gas-phase reaction ZrCp2Cl2 + NH3 → ZrCpCl2(NH2) + CpH by ωB97M-V//PBE0-D3(BJ) (remark: not checked against measurements; the barrier from the reactants' complex may be much higher) -> HTS − ΣH(separated reactants) at 298 K, one step 142.9 kJ/mol, Gibbs free energy of activation at 298 K and 1 bar (one step, relative to separated reactants) 186 kJ/mol, Gibbs free energy of activation at 500 K and 1 bar (one step, relative to separated reactants) 217 kJ/mol, Gibbs free energy of activation at 700 K and 1 bar (one step, relative to separated reactants) 246 kJ/mol
amorphous Al2O3 surface at a coverage of 7.2 F atoms per nm², surface F atom (bonded to 2 Al; 1.3 Å below the surface's top heavy atom; one of 2 alike) by r2SCAN on r2SCAN+rVV10 geometries (remark: one small patch, and a learned potential made the glass; the surface is metastable, as it has a lower form) -> F Bader charge (ground state) -0.87 e, Bader charge on core-ionised F, counting the hole's positive charge -0.04 e, CLS_max − CLS_min for F 1s over like atoms (initial state) 0.58 eV
MoO2Br2 adsorbed on Mo(110) with a precoverage of 7.1 CH3 nm⁻², surface cell area 1.12 nm² by rev-vdW-DF2 -> net Bader charge of the adsorbate -2.14 e, work function change upon adsorption, ΔΦ 1.04 eV, highest adsorbate normal-mode frequency (harmonic approximation) 467 cm⁻¹
glassy InGaZnO4, O atom (bonded to 1 In and 2 Zn; 3.53 Å from the defect) at interstitial H (charge +1; as a hydroxyl; nearest metals Ga at 2.5 Å, Zn at 2.5 Å, Zn at 2.5 Å, Zn at 2.6 Å and Ga at 3.0 Å) by r2SCAN meta-GGA (remark: not checked against measurements; a learned potential made the glass; without the cell's charged background, about 0.2 eV higher per unit of positive charge; with the core hole its sign may differ) -> initial-state chemical shift of the O 1s binding energy from its mean in the defect-free film -0.69 eV, initial-state contribution to the O 1s binding energy shift, referenced to the same atom with no defect present -0.03 eV
bare Ru(0001), reaction HfI4 → HfI4* (between the inhibitors) at a full inhibitor layer of 3-hexyne (bound by hexyne → C6H9* + ½ H2; 3.2 per nm²), less one molecule per cell,, 1.57 nm² cell by r2SCAN+rVV10 (remark: not checked against measurements; the inhibitors move aside, over an unknown barrier) -> reaction energy before product desorption, relative to the separated reactants -3.24 eV
rhombohedral LiNbO3 in #161, copper interstitial by DD-RSH-CAM (remark: a lower state may be missing; less sure for a partly filled d or f shell; an unsure finite-size correction; the carriers may be the host's own; a charge may not be stable; the guest may have taken a host atom's site; this method missed its lab check) -> (5+/4+) charge transition level above the VBM 0.33 eV, (5+/4+) charge transition level below the CBM 5.97 eV
HfO2 (polar orthorhombic Pca2₁) doped with Gd on 6.25% of the cation sublattice and charge-balanced by vacancies on 1.56% of O sites, cell and ions relaxed to zero stress, single Hf30Gd2O63 SQS cell by GGA-PBEsol -> mean static dielectric constant at fixed strain 22.6, εaa(0) at fixed strain, a being the long axis 20.0, εb at fixed strain (static) 24.4, static k value along the polar c axis at fixed strain 23.3
free pair of neutral argon and iron atoms, lowest-energy electronic state found by scalar-relativistic r2SCAN -> energy separation of the two lowest-lying electronic configurations found at an internuclear distance of 1.5 Å 0.04 eV, energy separation of the two lowest-lying electronic configurations found at an internuclear distance of 1.6 Å 0.05 eV, energy separation of the two lowest-lying electronic configurations found at an internuclear distance of 1.8 Å 0.21 eV, energy separation of the two lowest-lying electronic configurations found at an internuclear distance of 2 Å 0.16 eV, energy separation of the two lowest-lying electronic configurations found at an internuclear distance of 2.2 Å 0.15 eV, energy separation of the two lowest-lying electronic configurations found at an internuclear distance of 2.4 Å 0.14 eV
substitutional W at the Ir site of the Σ5 (310)[001] symmetric tilt grain boundary in CsCl-type IrAl, areal solute density 1/0.85 nm⁻² by GGA-PBEsol (remark: not checked against measurements) -> Rice-Wang ΔW_sep per solute, most favorable free-surface site on either side of the fracture (< 0 embrittling) 0.53 eV
gaseous Si(vinyl)2, name: divinylsilicon by B2GP-PLYP-D3(BJ)//ωB97X-D3(BJ) (remark: not checked against measurements) -> vertical IE 8.09 eV, adiabatic ionization energy (AIE) 7.57 eV, vertical EA 0.71 eV, adiabatic electron affinity Eea 0.90 eV, vertical photodetachment energy of the anion 0.90 eV
α-cristobalite SiO2(101) with 4.9 single silanols per nm², reaction O-Sn(NMe2)3* + H → O-Sn(NMe2)2* + HNMe2 (ligand's removal by a hydrogen atom; following O-H* + Sn(NMe2)4 → O-Sn(NMe2)3* + HNMe2; the grafted Sn is bonded to one O of the surface), 1.63 nm² cell by HSE06-D3(BJ)//r2SCAN+rVV10 with a CCSD(T) cluster correction (remark: not checked against measurements; a barrierless path may exist; a lower path may exist; the surface has already gained unpaired spins) -> ΔE‡ (from the adsorbed state) 0.83 eV, max(Ej − Ei) over all states i and later states j of the reaction path, including the desorbed state 0.93 eV
Ir(111), with a quarter layer of O in fcc hollows (2×2), etch step *Ir + *OH + HF(g) → *Ir-F + H2O(g) (HF turning OH into H2O; once the site has reacted with 1 HF), 1.02 nm² surface cell by r2SCAN+rVV10 (remark: not checked against measurements) -> binding energy of the reactant on the surface before reaction (negative if bound) -0.46 eV, reaction energy ΔE = E(separated products) − E(separated reactants) 0.23 eV, energy of the adsorbed products relative to the separated reactants, before desorption -1.23 eV, ΔE_des of the gaseous product 1.46 eV
YAG (Y3Al5O12) in #230, titanium substitutional on aluminum, at the 16a Wyckoff position with 6 O nearest neighbours, average distance 1.92 Å by DD-RSH-CAM (remark: less sure for a partly filled d or f shell; the carriers may be the host's own; a charge may not be stable; the host's gap may be too wide; this method missed its lab check) -> (0/-) charge transition level above the VBM 7.33 eV, (0/-) charge transition level below the CBM 0.76 eV
polar orthorhombic (Pca21) Hf0.5Zr0.5O2 with Si on 6.25% of the cation sites, stress-free, one quasi-random Hf15Zr15Si2O64 cell, single domain, axis 1 the long one and 3 along the polarization as counted from fluorite by r2SCAN+rVV10 -> clamped-ion piezoelectric constant e33 0.52 C/m², e33 (internal-strain contribution) -2.30 C/m², clamped-ion elastic stiffness constant c33 457 GPa
NiSi(100) slab in #62, MnP-type structure, axes b < a < c, 15.3 Å slab, relaxed in the 1×1 cell, cut between atomic planes 0.87 Å apart, with Ni outermost on one side and Si on the other, on the side cut with Si outermost, for the Si atom 0.87 Å below the outermost atom by r2SCAN meta-GGA (remark: r2SCAN probably overstates the clean faces' magnetism) -> outward relaxation relative to the bulk-terminated position 0.01 angstrom, lateral displacement relative to the bulk-terminated position 0.16 angstrom, Bader charge 0.15 e, d_min(Si-Ni) 2.223 angstrom
CH3CH(ads) → CH3(ads) + CH(ads) on IrSi(011) with Si termination, axes b < a < c by rev-vdW-DF2 (remark: not checked against measurements) -> ΔE_rxn (species adsorbed separately) 0.36 eV
zinc-blende SiGe, interstitial silicon, an ordered alloy, charge 0, C1 symmetry, local vibrational mode: the highest of 4 by PBEsol at r2SCAN's lattice -> harmonic mode frequency ω (64-site supercell, Brillouin zone sampled at one point) 476 cm⁻¹
Ge-O bond breaking by acid hydrolysis (H3O⁺, aqueous) in the Ge(OH)2F-OGe(OH)3 cluster model of GeO2, 3 additional explicit water molecules, 1 M etchant, associative mechanism by B3LYP-D4/C-PCM (remark: this method missed its lab check; probably too high, as the hydronium must stay beside the bond) -> ΔG at 25 °C from the lower to the upper of the two points defining the ωB97M-V barrier 35.8 kJ/mol
one Cu adatom on unpassivated Si(100) with buckled Si–Si dimers in a p(2×2) arrangement by r2SCAN+rVV10 (remark: this method missed its lab check on barriers; the adatom is metastable, as it's lower once it enters or rearranges the surface; it may sink or react before it hops) -> lowest hopping diffusion barrier 0.592 eV
beta-Ga2O3 in C2/m, interstitial N, net spin 0 μB at charge +3 and 1 μB at charge +2, in a metastable form at charge +3 by HISS (remark: the same atoms are lower as another defect; such values missed their lab check) -> Eem^vert (e⁻ capture, initial q = +3) 1.91 eV, vertical excitation energy from the defect level to the CBM, initial charge state +2 5.38 eV
SiO2 on Si3N4, Si atom (bonded to 3 O at 1.65 to 1.67 Å and 1 Si at 2.63 Å; 1.4 Å from the defect's centre; 1.8 Å into the amorphous SiO2 from the interface) at an O vacancy (charge 0; 2.7 Å into the amorphous SiO2 from the interface) in a stack by HSE06 ΔSCF (remark: atoms' shifts narrowly missed their lab check; one small model of the interface; the frozen core made Si's shifts 12% too large in test molecules) -> EB(Si 2p, with defect) − EB(Si 2p, same atom without defect) -0.71 eV
bimolecular gas-phase exchange CoCl2 + Al(CH3)3 → Co(CH3)Cl + Al(CH3)2Cl by collision-limit rate theory on PW6B95-D3(BJ)//ωB97X-D3(BJ) (remark: not checked against measurements; no saddle was found, and the real rate may be far lower; the pair may be trapped as a complex) -> log10 of an upper limit on the rate constant (cm³ molecule⁻¹ s⁻¹) at 100 °C in the high-pressure limit -9.5, log10 of an upper limit on the rate constant (cm³ molecule⁻¹ s⁻¹) at 200 °C in the high-pressure limit -9.4, log10 of an upper limit on the rate constant (cm³ molecule⁻¹ s⁻¹) at 300 °C in the high-pressure limit -9.4, log10 of an upper limit on the rate constant (cm³ molecule⁻¹ s⁻¹) at 400 °C in the high-pressure limit -9.4
the gas-phase dissociative electron attachment e⁻ + Rh(CO) → Rh⁻ + CO by r2SCAN-D4//ωB97X-D3(BJ) (remark: not checked against measurements; an atom's spin-orbit lowering may be too small) -> thermodynamic threshold energy at 0 K 1.41 eV
a-HfO2 slab with 6.7 surface OH per nm², reaction OH* + imidazole → N2C3H3* + H2O, 1.19 nm² supercell by ωB97M-V//r2SCAN+rVV10 (remark: not checked against measurements; one patch of a glass that a learned potential made; other bonds change too) -> net reaction energy with reactants and products at infinite separation 0.96 eV, energy required to desorb the gaseous product 1.95 eV
vacant O site near the boundary between non-crystalline Al2O3 and non-crystalline InGa3Zn2O8, 4.2 Å deep in a-Al2O3 from interface 1, bonded to 4 Al, for EF at the valence band edge of a-InGa3Zn2O8 and O2 molecules as the reservoir by r2SCAN meta-GGA (remark: one site in one model; a lower structure may be missing; not checked against measurements) -> formation energy (q = +2) 1.03 eV
amorphous mixed oxide of indium, gallium and zinc in the atomic proportions 2:1:1, O atom (bonded to 1 In, 1 Ga and 1 Zn; 3.13 Å from the defect) at interstitial H (charge -1; as a hydroxyl; nearest metals Zn at 2.5 Å, Ga at 2.8 Å, In at 2.8 Å, In at 3.0 Å and In at 3.0 Å) by HSE06 on r2SCAN geometries (remark: such values missed their lab check; a learned potential made the glass; it may ionize in a larger cell; metals trap two of the electrons, and in HSE06 such forms are almost never as stable as charge +1) -> ¹⁷O C_Q 4.12 MHz
thermal ALD of RhSi on Si-terminated MnP-type RhSi(011) (axes b < a < c) from Rh(Me-amd)(CO)2, then SiHCl3, then H2, doses: 10 Pa for 2 s then 100 Pa for 10 s then 100 Pa for 10 s, with 5 s purges, Me-amd: N,N'-dimethylacetamidinate by a mean-field microkinetic model on rev-vdW-DF2 (worse than guessing on published processes) (remark: this model missed its lab check; growth from the precursor alone may be false; the precursor already loosens a ligand as it lands; the model has no sink for the precursor's carbon, so any that stays limits growth; no growth of RhSi, with solid C favoured; that may be false, as this functional puts deposition too far uphill; not yet steady) -> net growth per cycle (GPC) of Rh at 100 °C 0.0084 atoms/nm², net growth per cycle (GPC) of Si at 100 °C 0.011 atoms/nm²
4H-SiC in #186, cobalt substitutional on silicon, 4H polytype, charge 0, spin 1/2, on the hexagonal site of Si, about Cs symmetry, nucleus: Co with 4 C at 1.92 to 1.96 Å, part of the defect and with the most spin by DD-PBE0 on HSE06 geometries (remark: may be spin-contaminated) -> spin density integrated over the atom's Voronoi cell 1.012 electrons
a vacancy of Se beside a vacancy of Se in the same plane in free-standing monolayer InSe by r2SCAN+rVV10 (remark: not checked against measurements) -> binding energy of the complex (neutral defects, energy cost of separating the pair) 0.00 eV
amorphous mixed oxide of indium, gallium and zinc in the atomic proportions 1:3:6, O atom (bonded to 2 Ga and 1 Zn; 2.51 Å from the defect) at an O vacancy (charge +2; the missing O was bonded to 1 Ga and 3 Zn; nearest metals Zn at 2.0 Å, Zn at 2.5 Å, Zn at 2.7 Å, Ga at 2.8 Å and Ga at 3.1 Å) by r2SCAN meta-GGA (remark: such values missed their lab check; a learned potential made the glass; includes a lasting rearrangement of the glass) -> ¹⁷O C_Q 5.95 MHz, quadrupolar asymmetry parameter ηQ 0.20
gas-phase dissociative electron attachment e⁻ + ZnMe(hfac) → ZnMe⁻ + hfac, hfac: hexafluoroacetylacetonato by PBE0-D3(BJ)//ωB97X-D3(BJ) (remark: not checked against measurements) -> thermodynamic threshold energy at 0 K 3.62 eV
polar orthorhombic (Pca21) HfO2 with Y on 12.5% of the cation sites and compensating vacancies on 3.12% of the O sites, stress-free, one quasi-random Hf28Y4O62 cell by HSE06 hybrid DFT -> mean static dielectric constant at fixed strain 21.8, εaa(0) at fixed strain, a being the long axis 18.7, εb at fixed strain (static) 21.9, static k value along the polar c axis at fixed strain 24.6